## amorphous InGaZnO4 (cooled at 270 K/ps), O atom (bonded to 2 In and 2 Zn at 1.97 to 2.20 Å), defect-free, quenched sample 5
DFT (r2SCAN) results
remark: such values missed their lab check; a learned potential made the glass
NQCC C_Q for ¹⁷O: -2.56 MHz
EFG asymmetry parameter η: 0.85